Calculated properties

PBEsol predicts that orthorhombic Al2 Ga1 Hf3 Ni1 Pd2(010) surface (space group Amm2) (thickness t = 18.2 Å) has a work function of 4.1 eV.
optB88-vdW gives a (110) film of Hf2RhZn (about 9 Å thick, with Au for the outermost Rh) a work function of 4.7 eV.